crystal & case & method & remark & log10 of the rate constant from the adsorbed state in s⁻¹ at 250 °C \\
\hline
a-SiO2 (4.1 OH/nm²) & reaction O-H* + HfI4 → O-HfI3* + HI at a full inhibitor layer of butylphosphonic acid (bound by BuPO3H2 + OH* → PC4H10O3* + H2O; 3.4 per nm²), less one molecule per cell,, surface cell area 1.45 nm², p = 10 Pa & transition-state theory on ωB97M-V//r²SCAN+rVV10 & not checked against measurements; an unconfirmed saddle; one patch of a glass that a learned potential made; the slab has a lower form; with estimated vibrations & -2.3 \\